Crystal  System  Functional  Average QTAIM atomic charge of Be [e]  Average QTAIM atomic charge of Zn [e]  Average QTAIM atomic charge of O [e]
zinc blende BeO with Zn on 16.7% of the cation sites  stress-free, one quasi-random Be40Zn8O48 cell  r2SCAN+rVV10  1.76  1.27  -1.68